## ZnSiP (#8)
r2SCAN+rVV10 results
mean Bader atomic volume of zinc: 14.1 Å^3
mean Bader atomic volume of silicon: 17.9 Å^3
mean Bader atomic volume of phosphorus: 24.5 Å^3